First-principles data

Si dangling bond (backed by three C) with added SH near the interface of SiO2 on the polar faces of 4H-SiC (model 3), 0.7 Å from the SiO<sub>2</sub>/4H-SiC(0001) Si-face interface (interface 1), on the 4H-SiC side by DFT-r2SCAN (remark: one site in one model; the site was built around H, so may be tight; a lower structure may be missing; its depth differs with its charge; not checked against measurements) → passivation reaction energy (negative if exothermic) exchanging atoms with orthorhombic S8 and H2 molecules (Fermi level at mid-gap of 4H-SiC) -2.04 eV, defect passivation reaction energy from H<sub>2</sub>S evolving 1/2 H<sub>2</sub>, exothermic negative, E<sub>F</sub> at midgap of 4H-SiC -1.76 eV
a Ge dangling bond (backed by two Si and one Ge) with added SH near the interface of SiO2 on relaxed Si0.5Ge0.5(001), 0.9 Å into the Si0.5Ge0.5 from interface 1 by DFT-r2SCAN (remark: one site in one model; the site was built around H, so may be tight; a lower structure may be missing; not checked against measurements) → passivation reaction energy (negative if exothermic) exchanging atoms with orthorhombic S8 and H2 molecules (Fermi level at mid-gap of Si0.5Ge0.5) -0.92 eV, passivation ΔE (exothermic negative) for reaction with H<sub>2</sub>S giving off 1/2 H<sub>2</sub>, Fermi level at gap center of Si<sub>0.5</sub>Ge<sub>0.5</sub> -0.64 eV